First-principles data

compound & space group & theory & remark & result \\
\hline
Ag$_{2}$Cu$_{2}$ScMg & Imm2 & PET-OMat-S (machine-learned potential) & - & polycrystalline shear modulus in the Voigt-Reuss-Hill approximation 33.20 GPa; Young's modulus (Voigt–Reuss–Hill average) 88.22 GPa; Γ-point frequency of the computational cell's topmost phonon branch 270.2 1/cm; energy of mixing ΔE$_{mix}$ (reference states: MgScCu$_{4}$ and MgScAg$_{4}$, both in space group F$\bar{4}$3m) 28.78 meV per atom; VRH Poisson's ratio 0.329; longitudinal wave speed c$_{L}$ in a polycrystal 4.417 km/s \\
BeCdSSe & P3m1 & PET-MAD-S 1.6 (machine-learned potential) & - & polycrystalline shear modulus in the Voigt-Reuss-Hill approximation 25.87 GPa; Young's modulus (Voigt–Reuss–Hill average) 68.37 GPa; elastic tensor component C$_{11}$ 92.86 GPa; elastic tensor component C$_{12}$ 43.39 GPa; elastic tensor component C$_{13}$ 40.00 GPa; elastic tensor component C$_{33}$ 153.2 GPa \\
GaYSc$_{6}$O$_{12}$ & R$\bar{3}$ & SevenNet-l3i5+D3(BJ) (machine-learned potential) & - & polycrystalline shear modulus in the Voigt-Reuss-Hill approximation 69.24 GPa; Young's modulus (Voigt–Reuss–Hill average) 183.5 GPa; elastic tensor component C$_{11}$ 279.7 GPa; elastic tensor component C$_{12}$ 109.8 GPa; elastic tensor component C$_{13}$ 141.1 GPa; elastic tensor component C$_{33}$ 231.9 GPa \\
Li$_{3}$Na$_{3}$TePo$_{2}$ & Imm2 & DFT-PBEsol & - & polycrystalline shear modulus in the Voigt-Reuss-Hill approximation 9.59 GPa; Young's modulus (Voigt–Reuss–Hill average) 25.01 GPa; Γ-point frequency of the computational cell's topmost phonon branch 259.0 1/cm; energy of mixing ΔE$_{mix}$ (reference states: Na$_{6}$TePo$_{2}$ and Li$_{6}$TePo$_{2}$, both in space group Immm) 45.03 meV per atom; VRH Poisson's ratio 0.304; longitudinal wave speed c$_{L}$ in a polycrystal 2.896 km/s \\
TlCuI$_{4}$ & I$\bar{4}$ & PET-OMat-S+D3(BJ) (machine-learned potential) & - & polycrystalline shear modulus in the Voigt-Reuss-Hill approximation 7.84 GPa; Young's modulus (Voigt–Reuss–Hill average) 19.86 GPa; elastic tensor component C$_{11}$ 20.15 GPa; elastic tensor component C$_{12}$ 10.76 GPa; elastic tensor component C$_{13}$ 11.45 GPa; elastic tensor component C$_{33}$ 20.36 GPa \\
CaBaSb & P4/nmm & PET-OMat-S (machine-learned potential) & - & polycrystalline shear modulus in the Voigt-Reuss-Hill approximation 14.99 GPa; Young's modulus (Voigt–Reuss–Hill average) 38.13 GPa; elastic tensor component C$_{11}$ 46.13 GPa; elastic tensor component C$_{12}$ 18.34 GPa; elastic tensor component C$_{13}$ 18.21 GPa; elastic tensor component C$_{33}$ 49.32 GPa \\
HgSnS$_{2}$ & R$\bar{3}$m & DFT (LDA) & doubtful: it relaxed to a cell whose proportions differ from the given one's by over 8% & polycrystalline shear modulus in the Voigt-Reuss-Hill approximation 15.26 GPa; Young's modulus (Voigt–Reuss–Hill average) 40.14 GPa; elastic tensor component C$_{11}$ 96.48 GPa; elastic tensor component C$_{12}$ 33.24 GPa; elastic tensor component C$_{13}$ 21.67 GPa; elastic tensor component C$_{33}$ 32.73 GPa \\
YRbO$_{2}$ & R$\bar{3}$m & DFT-PBEsol & - & polycrystalline shear modulus in the Voigt-Reuss-Hill approximation 51.51 GPa; Young's modulus (Voigt–Reuss–Hill average) 129.1 GPa; elastic tensor component C$_{11}$ 192.4 GPa; elastic tensor component C$_{12}$ 54.24 GPa; elastic tensor component C$_{13}$ 36.31 GPa \\
Cu$_{3}$LaGe & Cm & PET-OMat-S (machine-learned potential) & - & polycrystalline shear modulus in the Voigt-Reuss-Hill approximation 19.63 GPa; Young's modulus (Voigt–Reuss–Hill average) 54.93 GPa; VRH Poisson's ratio 0.399; longitudinal wave speed c$_{L}$ in a polycrystal 3.949 km/s; transverse elastic wave velocity in the polycrystal 1.618 km/s; Debye temperature derived from elastic moduli 208.8 K \\
IrSr$_{2}$Ge & Amm2 & PET-OMAD-S (machine-learned potential) & - & polycrystalline shear modulus in the Voigt-Reuss-Hill approximation 19.61 GPa; Young's modulus (Voigt–Reuss–Hill average) 51.69 GPa; VRH Poisson's ratio 0.318; longitudinal wave speed c$_{L}$ in a polycrystal 3.298 km/s; transverse elastic wave velocity in the polycrystal 1.705 km/s; Debye temperature derived from elastic moduli 189.3 K \\
BiSbO$_{3}$ & Pna2$_{1}$ & MACE-MPA-0 (machine-learned potential) & - & polycrystalline shear modulus in the Voigt-Reuss-Hill approximation 17.15 GPa; Young's modulus (Voigt–Reuss–Hill average) 39.31 GPa; Γ-point frequency of the computational cell's topmost phonon branch 614.4 1/cm; energy of mixing ΔE$_{mix}$ (reference states: Bi$_{2}$O$_{3}$ and Sb$_{2}$O$_{3}$, both in space group Pccn) -9.898 meV per atom; VRH Poisson's ratio 0.146; longitudinal wave speed c$_{L}$ in a polycrystal 2.545 km/s \\
Zr$_{2}$Si$_{2}$SeS & P4mm & PET-OMAD-S (machine-learned potential) & - & polycrystalline shear modulus in the Voigt-Reuss-Hill approximation 75.50 GPa; Young's modulus (Voigt–Reuss–Hill average) 186.6 GPa; Γ-point frequency of the computational cell's topmost phonon branch 374.1 1/cm; energy of mixing ΔE$_{mix}$ (reference states: ZrSiS and ZrSiSe, both in space group P4/nmm) 11.15 meV per atom; VRH Poisson's ratio 0.236; longitudinal wave speed c$_{L}$ in a polycrystal 6.243 km/s \\
ordered ScSe$_{0.5}$S$_{0.5}$ & R$\bar{3}$m & PET-OMat-S (machine-learned potential) & - & polycrystalline shear modulus in the Voigt-Reuss-Hill approximation 42.93 GPa; Young's modulus (Voigt–Reuss–Hill average) 110.5 GPa; relative energy E$_{rel}$ (reference: R3m structure) 6.27 meV per atom; VRH Poisson's ratio 0.287; longitudinal wave speed c$_{L}$ in a polycrystal 5.755 km/s; transverse elastic wave velocity in the polycrystal 3.145 km/s \\
Mo2Ru3Ag2Rh & Amm2 & PET-OMat-S (machine-learned potential) & - & polycrystalline shear modulus in the Voigt-Reuss-Hill approximation 80.61 GPa; Young's modulus (Voigt–Reuss–Hill average) 213.7 GPa; VRH Poisson's ratio 0.325; longitudinal wave speed c$_{L}$ in a polycrystal 5.273 km/s; transverse elastic wave velocity in the polycrystal 2.683 km/s; Debye temperature derived from elastic moduli 362.3 K \\
AlGaInBAs$_{4}$ & I$\bar{4}$ & PET-OMAD-S (machine-learned potential) & - & polycrystalline shear modulus in the Voigt-Reuss-Hill approximation 39.08 GPa; Young's modulus (Voigt–Reuss–Hill average) 99.73 GPa; elastic tensor component C$_{11}$ 112.1 GPa; elastic tensor component C$_{12}$ 56.77 GPa; elastic tensor component C$_{13}$ 55.77 GPa; elastic tensor component C$_{33}$ 107.4 GPa \\
GaNi$_{2}$Nb & P4/mmm & SevenNet-0 (machine-learned potential) & - & polycrystalline shear modulus in the Voigt-Reuss-Hill approximation 37.50 GPa; Young's modulus (Voigt–Reuss–Hill average) 104.5 GPa; elastic tensor component C$_{11}$ 187.2 GPa; elastic tensor component C$_{12}$ 151.0 GPa; elastic tensor component C$_{13}$ 143.7 GPa; elastic tensor component C$_{33}$ 211.2 GPa \\
Zr$_{3}$SiC & Pm$\bar{3}$m & SevenNet-l3i5 (machine-learned potential) & - & polycrystalline shear modulus in the Voigt-Reuss-Hill approximation 52.53 GPa; Young's modulus (Voigt–Reuss–Hill average) 140.2 GPa; elastic tensor component C$_{11}$ 294.1 GPa; elastic tensor component C$_{12}$ 64.56 GPa; elastic tensor component C$_{44}$ 29.21 GPa; VRH Poisson's ratio 0.334 \\
NiPt$_{3}$Hf$_{4}$Ge$_{4}$ & R3m & PET-OMat-S (machine-learned potential) & - & polycrystalline shear modulus in the Voigt-Reuss-Hill approximation 62.09 GPa; Young's modulus (Voigt–Reuss–Hill average) 163.2 GPa; elastic tensor component C$_{11}$ 234.1 GPa; elastic tensor component C$_{12}$ 109.4 GPa; elastic tensor component C$_{13}$ 96.50 GPa; elastic tensor component C$_{33}$ 246.2 GPa \\
ordered MgS$_{0.2}$Te$_{0.8}$ & I$\bar{4}$ & PET-MAD-S 1.6 (machine-learned potential) & - & polycrystalline shear modulus in the Voigt-Reuss-Hill approximation 14.76 GPa; Young's modulus (Voigt–Reuss–Hill average) 39.33 GPa; elastic tensor component C$_{11}$ 55.23 GPa; elastic tensor component C$_{12}$ 28.61 GPa; elastic tensor component C$_{13}$ 33.52 GPa; elastic tensor component C$_{33}$ 50.38 GPa \\
Hg$_{4}$Be$_{2}$Te$_{5}$Se & Cm & MACE-MPA-0+D3(BJ) (machine-learned potential) & - & polycrystalline shear modulus in the Voigt-Reuss-Hill approximation 16.34 GPa; Young's modulus (Voigt–Reuss–Hill average) 44.07 GPa; Γ-point frequency of the computational cell's topmost phonon branch 463.7 1/cm; energy of mixing ΔE$_{mix}$ (reference states: BeHg$_{2}$Te$_{3}$ and BeHg$_{2}$Se$_{3}$, both in space group Cmc21) 1.756 meV per atom; VRH Poisson's ratio 0.348; longitudinal wave speed c$_{L}$ in a polycrystal 3.090 km/s \\
AgLuSrSe$_{3}$ & Cmcm & DFT-PBEsol & - & polycrystalline shear modulus in the Voigt-Reuss-Hill approximation 21.42 GPa; Young's modulus (Voigt–Reuss–Hill average) 56.53 GPa; VRH Poisson's ratio 0.320; longitudinal wave speed c$_{L}$ in a polycrystal 3.398 km/s; transverse elastic wave velocity in the polycrystal 1.750 km/s \\
Zn$_{2}$GeSiN$_{4}$ & I$\bar{4}$ & DFT-PBEsol & - & polycrystalline shear modulus in the Voigt-Reuss-Hill approximation 108.2 GPa; Young's modulus (Voigt–Reuss–Hill average) 274.1 GPa; elastic tensor component C$_{11}$ 286.7 GPa; elastic tensor component C$_{12}$ 143.6 GPa; elastic tensor component C$_{13}$ 156.9 GPa \\
monoclinic NiP2 & C2/c & DFT-PBEsol & - & polycrystalline shear modulus in the Voigt-Reuss-Hill approximation 71.39 GPa; Young's modulus (Voigt–Reuss–Hill average) 179.1 GPa; energy difference ΔE vs. the pyrite-type (Pa-3) polymorph 52.08 meV per atom; VRH Poisson's ratio 0.254; longitudinal wave speed c$_{L}$ in a polycrystal 6.790 km/s \\
Al$_{2}$Cu$_{2}$SO$_{3}$ & Pm & DFT-PBEsol & - & polycrystalline shear modulus in the Voigt-Reuss-Hill approximation 39.76 GPa; Young's modulus (Voigt–Reuss–Hill average) 108.8 GPa; Γ-point frequency of the computational cell's topmost phonon branch 645.8 1/cm; VRH Poisson's ratio 0.368; longitudinal wave speed c$_{L}$ in a polycrystal 6.257 km/s; transverse elastic wave velocity in the polycrystal 2.856 km/s \\
Ga$_{4}$PAs$_{2}$Sb & R3m & DFT-PBEsol & - & polycrystalline shear modulus in the Voigt-Reuss-Hill approximation 38.32 GPa; Young's modulus (Voigt–Reuss–Hill average) 96.27 GPa; elastic tensor component C$_{11}$ 120.9 GPa; elastic tensor component C$_{12}$ 42.54 GPa; elastic tensor component C$_{13}$ 32.43 GPa; elastic tensor component C$_{33}$ 135.5 GPa \\
LaSbO$_{4}$ & C2/c & PET-OMat-S+D3(BJ) (machine-learned potential) & doubtful & polycrystalline shear modulus in the Voigt-Reuss-Hill approximation 35.15 GPa; Young's modulus (Voigt–Reuss–Hill average) 95.72 GPa; VRH Poisson's ratio 0.362; longitudinal wave speed c$_{L}$ in a polycrystal 5.089 km/s; transverse elastic wave velocity in the polycrystal 2.369 km/s; Debye temperature derived from elastic moduli 326.9 K \\
LiY$_{3}$Mg$_{2}$ & P4/mmm & MACE-MPA-0 (machine-learned potential) & - & polycrystalline shear modulus in the Voigt-Reuss-Hill approximation 24.26 GPa; Young's modulus (Voigt–Reuss–Hill average) 59.75 GPa; elastic tensor component C$_{11}$ 56.91 GPa; elastic tensor component C$_{12}$ 25.46 GPa; elastic tensor component C$_{13}$ 28.09 GPa; elastic tensor component C$_{33}$ 56.51 GPa \\
CuRh & Amm2 & SevenNet-l3i5 (machine-learned potential) & - & polycrystalline shear modulus in the Voigt-Reuss-Hill approximation 42.98 GPa; Young's modulus (Voigt–Reuss–Hill average) 119.8 GPa; VRH Poisson's ratio 0.394; longitudinal wave speed c$_{L}$ in a polycrystal 4.821 km/s; transverse elastic wave velocity in the polycrystal 2.020 km/s; Debye temperature derived from elastic moduli 288.4 K \\
Zn$_{2}$AuMg & I$\bar{4}$m2 & PET-OMat-S (machine-learned potential) & - & polycrystalline shear modulus in the Voigt-Reuss-Hill approximation 19.35 GPa; Young's modulus (Voigt–Reuss–Hill average) 53.66 GPa; elastic tensor component C$_{11}$ 93.95 GPa; elastic tensor component C$_{12}$ 70.42 GPa; elastic tensor component C$_{13}$ 71.28 GPa; elastic tensor component C$_{33}$ 97.16 GPa \\
HgNaSbTe$_{4}$ & I$\bar{4}$ & MACE-MPA-0 (machine-learned potential) & doubtful: it relaxed to a cell whose proportions differ from the given one's by over 8% & polycrystalline shear modulus in the Voigt-Reuss-Hill approximation 3.50 GPa; Young's modulus (Voigt–Reuss–Hill average) 9.41 GPa; elastic tensor component C$_{11}$ 14.00 GPa; elastic tensor component C$_{12}$ 5.23 GPa; elastic tensor component C$_{13}$ 10.69 GPa; elastic tensor component C$_{33}$ 15.43 GPa \\
Al$_{7}$Ba$_{2}$Si & P$\bar{4}$m2 & PET-OMat-S (machine-learned potential) & - & polycrystalline shear modulus in the Voigt-Reuss-Hill approximation 25.55 GPa; Young's modulus (Voigt–Reuss–Hill average) 65.87 GPa; elastic tensor component C$_{11}$ 76.68 GPa; elastic tensor component C$_{12}$ 33.08 GPa; elastic tensor component C$_{13}$ 42.30 GPa; elastic tensor component C$_{33}$ 81.22 GPa \\
Ti6Nb3Ni2Pd & Cmmm & MACE-MPA-0 (machine-learned potential) & - & polycrystalline shear modulus in the Voigt-Reuss-Hill approximation 26.85 GPa; Young's modulus (Voigt–Reuss–Hill average) 75.61 GPa; Γ-point frequency of the computational cell's topmost phonon branch 238.9 1/cm; energy of mixing ΔE$_{mix}$ (reference states: Ti$_{2}$NbPd and Ti$_{2}$NbNi, both in space group P4/mmm) 6.679 meV per atom; VRH Poisson's ratio 0.408; longitudinal wave speed c$_{L}$ in a polycrystal 5.025 km/s \\